{"formula": "Li2MgZnH6", "sg": "R3, rhombohedral", "xc": "r2SCAN", "hole mass (harmonic mean over directions) [m_e]": 1.970, "highest zone-centre vibration of the computed cell [cm⁻¹]": 1471}
{"formula": "TaVGa2", "sg": "Amm2, orthorhombic", "case": "(001) biaxial strain, ε = -0.8%", "xc": "HSE06", "volume [Å³ per atom]": 15}